Calculated properties

We ran HSE06+D3 on rhombohedral IrSeF (space group R3m, No. 160) and found that its volume per atom is 17.4 A^3/atom.